## a single Mo adatom on Cu(111) with Sb in a quarter of its top layer
transition-state theory on r²SCAN+rVV10 results
remark: not checked against measurements; functionals disagree on its spin; the added element's arrangement is assumed
rate per path of hopping in the easiest direction (25 °C): 1.5e+09 s⁻¹
rate per path of hopping in the easiest direction (100 °C): 6.2e+09 s⁻¹
rate per path of hopping in the easiest direction (250 °C): 3e+10 s⁻¹
rate per path of hopping in the easiest direction (400 °C): 7.3e+10 s⁻¹

## single Rh adatom on a (1×1) Rh monolayer on Ru(0001)
transition-state theory on RPBE with r²SCAN+rVV10's prefactor results
remark: not checked against measurements; the added element's arrangement is assumed
rate per path of hopping in the easiest direction (25 °C): 5.3e+09 s⁻¹
rate per path of hopping in the easiest direction (100 °C): 1.7e+10 s⁻¹
rate per path of hopping in the easiest direction (250 °C): 6.7e+10 s⁻¹

## Mo self-adatom on Mo(110)
transition-state theory on RPBE with r²SCAN+rVV10's prefactor results
remark: the same calculation in r2SCAN+rVV10 missed its lab check on barriers
rate per path of hopping in the easiest direction (25 °C): 680 s⁻¹
rate per path of hopping in the easiest direction (100 °C): 54000 s⁻¹
rate per path of hopping in the easiest direction (250 °C): 7.9e+06 s⁻¹
rate per path of hopping in the easiest direction (400 °C): 1.3e+08 s⁻¹

## a single Mo adatom on W(110) with Zr in a quarter of its top layer
transition-state theory on PBEsol with r²SCAN+rVV10's prefactor results
remark: not checked against measurements; the added element's arrangement is assumed
rate per path of hopping in the easiest direction (25 °C): 3.3e-24 s⁻¹
rate per path of hopping in the easiest direction (100 °C): 7.1e-17 s⁻¹
rate per path of hopping in the easiest direction (250 °C): 1.6e-08 s⁻¹
rate per path of hopping in the easiest direction (400 °C): 0.00070 s⁻¹